Q: What does GGA-PBEsol give for YWAs3 (space group P21/m) (-1% biaxial strain in the (001) plane)?
A: The energy relative to the unstrained cell is 1.046 meV/atom and the mean in-plane stress, positive in tension is -0.514 GPa.

Q: What does Stillinger-Weber (force field) give for zinc-blende HgSe (space group F-43m) (+3% shear strain between [001] and [110])?
A: The energy relative to the unstrained cell is 1.800 meV/atom and the shear stress is 0.679 GPa.

Q: What does rigid-ion Morse (force field) give for ZrGeO4 (space group I4_1/a) (-1.5% biaxial strain in the (001) plane)?
A: The energy relative to the unstrained cell is 9.327 meV/atom and the mean in-plane stress, positive in tension is -9.695 GPa.

Task: estimate the r2SCAN meta-GGA result for Cd2OTe (space group I-42d) (-1.5% biaxial strain in the (100) plane).
Answer: energy relative to the unstrained cell 1.542 meV/atom and mean in-plane stress, positive in tension -0.671 GPa

Q: What does MACE-MPA-0 (machine-learned potential) give for UIrSi (space group Pnma) (+1% biaxial strain in the (001) plane)?
A: The energy relative to the unstrained cell is 1.614 meV/atom and the mean in-plane stress, positive in tension is 1.399 GPa.

Q: What does GGA-PBEsol give for K2TlPO4 (space group Imm2) (-0.75% biaxial strain in the (001) plane)?
A: The energy relative to the unstrained cell is 0.656 meV/atom and the mean in-plane stress, positive in tension is -0.588 GPa.

Task: estimate the SevenNet-l3i5 (machine-learned potential) result for Zn3CdHgSeTe4 (space group Pm) (-3% uniaxial strain along [010]).
Answer: energy relative to the unstrained cell 3.637 meV/atom and uniaxial stress, positive in tension -1.244 GPa

Task: estimate the MACE-MPA-0+D3(BJ) (machine-learned potential) result for In2Ga4Te3S3 (space group Cm) (+6.75% shear strain between [010] and [001]).
Answer: energy relative to the unstrained cell 2.556 meV/atom and shear stress 0.462 GPa

Q: What does r2SCAN meta-GGA give for Cd2SnPbPAs3 (space group P1) (+3% biaxial strain in the (001) plane, other dimensions held)?
A: The energy relative to the unstrained cell is 16.91 meV/atom and the mean in-plane stress, positive in tension is 3.094 GPa.

Task: estimate the GGA-PBEsol result for FeCu12In3 (space group P4/mmm) (+3% uniaxial strain along [100]) (remark: doubtful).
Answer: energy relative to the unstrained cell 1.136 meV/atom

Task: estimate the MACE-MPA-0 (machine-learned potential) result for GaBN2 (space group P3m1) (-1% biaxial strain in the (0001) plane).
Answer: energy relative to the unstrained cell 2.343 meV/atom and mean in-plane stress, positive in tension -4.400 GPa

Q: What does MEAM (force field) give for MoPt2-type VNi2 (+1.2% biaxial strain in the (001) plane) (remark: doubtful: it relaxed to a cell whose proportions differ from the given one's by over 8%)?
A: The energy relative to the unstrained cell is 3.993 meV/atom and the mean in-plane stress, positive in tension is 4.328 GPa.

Task: estimate the GGA-PBEsol result for MgHg3Se3Te (space group P3m1) (-3% biaxial strain in the (11-20) plane).
Answer: energy relative to the unstrained cell 9.312 meV/atom and mean in-plane stress, positive in tension -1.533 GPa

Task: estimate the PET-OMat-S (machine-learned potential) result for Pd2Cu13 (space group P-1) (-1.5% biaxial strain in the (001) plane).
Answer: energy relative to the unstrained cell 3.129 meV/atom and mean in-plane stress, positive in tension -2.790 GPa

Q: What does PET-OMat-S (machine-learned potential) give for Re3Ir (space group Pm-3m) (-2% biaxial strain in the (001) plane)?
A: The energy relative to the unstrained cell is 18.26 meV/atom and the mean in-plane stress, positive in tension is -10.43 GPa.

Task: estimate the CHGNet 0.3.0+D3(BJ) (machine-learned potential) result for WS2 (space group P-6m2) (+1.5% biaxial strain in the (0001) plane).
Answer: energy relative to the unstrained cell 5.656 meV/atom and mean in-plane stress, positive in tension 3.227 GPa